Simulation summary

At the LDA level, the neutral B interstitial (B_i) in MoW2N3 (R32, No. 155) (24-atom supercell) shows a DOS within ~0.4 eV of EF of 0.436 states/eV per atom. According to GFN1-xTB (tight binding), GeSi3C3Sn (R3m, No. 160) has a DOS within ~0.4 eV of EF of 0.091 states/eV per atom. At the GGA-PBEsol level, a Cd dopant on an Ag site (CdAg) in AgAl3 (C2/m, No. 12) (1 of 9 replaced) (remark: doubtful) shows a DOS within ~0.4 eV of EF of 0.320 states/eV per atom. According to MS2, HfZrSe2Te2 (P2/m, No. 10) has a DOS within ~0.4 eV of EF of 0.218 states/eV per atom. At the GGA-PBEsol level, Ta2W3Ge2Si8 (Fmm2, No. 42) shows a DOS within ~0.4 eV of EF of 0.255 states/eV per atom. According to WC, Hf2ZrCN (R3m) has a DOS within ~0.4 eV of EF of 0.526 states/eV per atom. According to GGA-PBEsol, Si4GeC3 (P-43m, No. 215) (remark: doubtful) has a DOS within ~0.4 eV of EF of 0.117 states/eV per atom. According to GGA-PBE, a neutral Pb vacancy in PbGe7 (P3m1) (32-atom cell) has a DOS within ~0.4 eV of EF of 0.262 states/eV per atom. At the LDA level, the neutral C interstitial (C_i) in Ta3B2 (P4/mbm, No. 127) (30-atom supercell) shows a DOS within ~0.4 eV of EF of 0.268 states/eV per atom. At the LDA level, a B dopant on a C site (BC) in delta-WC (-3% biaxial strain in the (0001) plane, 1/18 doping) shows a DOS within ~0.4 eV of EF of 0.194 states/eV per atom. According to GGA-PBEsol, Hf substituting for Sc in ScNi2 (Fd-3m) (12.5% Hf) (remark: doubtful: the average over energy may be far from the value at the Fermi level itself, and can even change the other way) has a DOS within ~0.4 eV of EF of 0.768 states/eV per atom. According to GGA-PBEsol, B substituting for C in HfZrC2 (R-3m) (1 in 14) has a DOS within ~0.4 eV of EF of 0.176 states/eV per atom. At the r²SCAN level, a neutral S vacancy defect (VS) (site 1 of 6) in HfNbSnS6 (P3m1, No. 156) (36-atom supercell) shows a DOS within ~0.4 eV of EF of 0.246 states/eV per atom. According to GGA-PBE, the (10-10) surface of alpha-Zr (P63/mmc) (11.0 Å film) has a DOS within ~0.4 eV of EF of 1.356 states/eV per atom. According to r²SCAN, Cu substituting for Ni in Co3NiSi4 (R3) (1 in 4) has a DOS within ~0.4 eV of EF of 0.346 states/eV per atom. According to GGA-PBE, a Sn dopant on a Ti site (SnTi) in TiSe (Pnma, No. 62) (Sn doping level: 25%) has a DOS within ~0.4 eV of EF of 0.674 states/eV per atom.